According to SevenNet-l3i5 (machine-learned potential), a neutral P vacancy (next to 1 Al and 3 In) in In2AlP3 in C222 (24-atom cell, from the pure elements) has a formation energy of 2.50 eV.
At the HSE level, a neutral Pd vacancy (next to 1 Au, 8 Pd and 3 Sb) in Pd6AuSb2 in C2/m (36-atom cell, from the pure elements) (remark: doubtful: it includes the strain energy of another functional's geometry) shows a formation energy of 1.13 eV.